First-principles data

AgHgSbSe₄ (I4̄) by r2SCAN+rVV10 → density 6.48 g/cm3, cohesive energy Ec 2.65 eV atom⁻¹
K₂CrO₄ (P3̄m1) by r2SCAN → density 2.65 g/cm3, energy relative to the most stable decomposition products 33 meV atom⁻¹, cohesive energy Ec 4.48 eV atom⁻¹; vs observed: K2CrO4 (Pnma): density 2.732 g/cm³
BaSO4 (I41/amd) by r2SCAN → density 3.99 g/cm3, energy relative to the most stable decomposition products 93 meV atom⁻¹, cohesive energy Ec 5.08 eV atom⁻¹; vs observed: BaSO4 (Pnma): cohesive energy 5.06 eV per atom (298 K, standard enthalpy of atomisation); BaSO4 (orthorhombic, Pnma): density 4.5 g/cm³ (298 K)
K₄GaF₅ (P1) by r2SCAN+rVV10 → density 2.95 g/cm3, cohesive energy Ec 3.81 eV atom⁻¹